the gas-phase reaction SiCl2(NMe2)2 → SiCl2(NMe2) + NMe2 by PBE0-D3(BJ) (remark: not checked against measurements) => bond dissociation enthalpy at 298 K 386.7 kJ/mol, ΔrS(298 K, 1 bar) 202 J/(mol K)
a rearranged form of bare monoclinic HfO2(001), after replacing 2.8 O per nm² by 2 Br each, 1.05 nm² cell by r2SCAN+rVV10 (remark: a rebuilt layer, which a real surface needn't reach; from a provisional projection) => mean Br-Hf ICOHP for added Br bonded to 2 Hf -3.13 eV, mean Br-Hf bond order (ICOBI) for added Br bonded to 2 Hf 0.52
amorphous mixed oxide of indium, gallium and zinc in the atomic proportions 1:3:2, O atom (bonded to 2 Ga and 1 Zn; 2.33 Å from the defect) at interstitial H (charge -1; as H on metal; nearest metals Ga at 1.5 Å, Zn at 2.6 Å, Ga at 3.0 Å, Ga at 3.0 Å and Ga at 3.1 Å) by LAK on r2SCAN geometries (remark: such values missed their lab check; a learned potential made the glass; usually not the lowest form at this charge) => oxygen-17 quadrupolar coupling C_Q 5.73 MHz
the reaction SiCl2F* → SiCl2* + F* on Si-terminated CoSi2(111) by RPBE//rev-vdW-DF2 (remark: not checked against measurements) => energy change of the surface reaction, each species adsorbed on its own 0.29 eV
fully strained (unrelaxed in-plane) epitaxial Ni layer on Ir(110) by PBEsol (remark: the same calculation in r2SCAN+rVV10 missed its lab check on wetting; two layers have merged into one denser, buckled layer) => film growth energy per atom for monolayer 3, referenced to the relaxed bulk metal 0.08 eV
single absorbed water molecule in amorphous In2O3 (as H2O or 2 OH), charge 0, as two hydroxyls, with O bonded to In at 2.19 Å, In at 2.20 Å, In at 2.62 Å, and O bonded to In at 2.21 Å, In at 2.23 Å by r²SCAN (remark: a learned potential made the glass) => highest defect-mode frequency in the harmonic, fixed-host approximation 3677 cm⁻¹, avg. Bader charge per atom of that O -1.27 e
Nb2N [P-31m], solute Mo atoms, chemical-potential range limited by precipitation of the pure elements or by vacancies forming spontaneously, without other compounds as competing phases by optB86b-vdW on r2SCAN geometries (remark: not checked against measurements; a lower, disordered structure isn't counted; this route is in doubt) => activation energy for interstitial diffusion at equilibrium under Nb-rich conditions, referenced to the most stable site 6.77 eV, activation energy for interstitial diffusion at equilibrium under N-rich conditions, referenced to the most stable site 8.35 eV
the gas-phase reaction Al(N(CH3)2)2(EtCp) → Al(cyclo[C(CH2CH2)CHCHCHCH])(N(CH3)2) + HN(CH3)2 by ωB97M-V//PBE0-D3(BJ) (remark: not checked against measurements) => ΔH_rxn at 298 K 138.9 kJ/mol
amorphous InGaZnO4 quenched at 270 K/ps, O atom (bonded to 3 In and 1 Ga; 3.01 Å from the defect) at an O vacancy holding two H (charge +2; as one H on metal and a hydroxyl; the missing O was bonded to 1 In, 1 Ga and 2 Zn; nearest metals Ga at 1.8 Å, In at 2.1 Å, Zn at 2.4 Å, Zn at 2.5 Å and In at 3.5 Å) by HSE06 on r2SCAN geometries (remark: such values missed their lab check; a learned potential made the glass) => oxygen-17 quadrupolar coupling C_Q 3.07 MHz
hydrogenated amorphous silicon-carbon alloy (a-SiC:H) with 42 at.% H (model composition Si40C44H60), one CO2 molecule, at rest in the lowest-energy site of one cell, centered 2.49 Å from the nearest atom of the pristine glass, shortest contact O–H 2.32 Å by r2SCAN+rVV10 (remark: the glass is a bond-switching model; for the intact gas, which may also react with the glass) => ω_harm of the guest (highest mode, fixed host) 2400 cm⁻¹, 2nd largest harmonic wavenumber of the guest species with the host immobilized 1350 cm⁻¹, 3rd highest harmonic frequency from the guest-only partial Hessian 620 cm⁻¹, ω_harm of the guest (4th highest mode, fixed host) 610 cm⁻¹, ω_harm of the guest (5th highest mode, fixed host) 140 cm⁻¹, ω_harm of the guest (6th highest mode, fixed host) 120 cm⁻¹
carbon atom adsorbed on the (0001) surface of ruthenium, most favorable site, 1.7 C atoms nm⁻² by RPBE on rescaled rev-vdW-DF2 geometries (remark: the same calculation in rev-vdW-DF2 missed its lab check on pure metals) => adsorption energy of carbon with respect to gaseous CH4 less 2 H2 (negative values are exothermic) 1.43 eV
hydrogenated amorphous silicon carbonitride (SiCN:H) with 39% H (modelled as Si36N22C28H54), one HF molecule, at one cell's lowest site, centred 1.76 Å from the nearest atom of the undisturbed glass, closest contact H to N 1.41 Å by r2SCAN+rVV10 (remark: not checked against measurements; the glass is a bond-switching model; for the intact gas, which may also react with the glass) => insertion energy (from the gas phase, negative when bound) -0.79 eV, zero-point energy correction to the solution energy 0.03 eV